{"compound": "Si(100)-(2×1), with one H on each dimer atom", "system": "etch step F2(g) → F (on a further Si and a further Si) + F (on the site's own Si), with the surface's Si-Si parted (the first reaction of F2 near the Si-Si dimer bond of (*Ge)2(*SiH)SiH; Ge in place of two of the site's Si neighbours), 1.18 nm² cell", "method": "r2SCAN+rVV10", "zero-point correction to the reaction energy (from the separated reactants to the product) [eV]": 0.05}
{"compound": "alpha-cristobalite SiO₂ (101) surface, single silanol coverage 4.9 /nm²", "system": "reaction O-H* + Hf(NEt2)4 → O-Hf(NEt2)3* + HNEt2 (first ligand exchange), 1.63 nm² supercell", "method": "r2SCAN+rVV10", "remark": "other bonds change too", "zero-point correction to the reaction energy (from the separated reactants to the separated products) [eV]": 0.06}
{"compound": "Si₀.₅Ge₀.₅(100)-(2×1) slab with every dimer atom bonded to a single Cl", "system": "etch step (*Ge)(*Si)SiCl2 + H(g) → (*Ge)SiHCl2 + *Si• (H• breaking the Si-Si back bond; once the site has reacted with 1 Cl2), 1.22 nm² supercell", "method": "r2SCAN+rVV10", "remark": "includes the strain of a crowded layer; one random arrangement of the alloy; other bonds change too", "zero-point correction to the reaction energy (from the separated reactants to the product) [eV]": 0.21}